Computed values

Compound	Space group	Method	As NQCC (absolute value) [MHz]	Highest pure quadrupole resonance frequency of arsenic [MHz]
Pd7ZnAs2	I4/mmm	DFT (r2SCAN)	18.2	9.08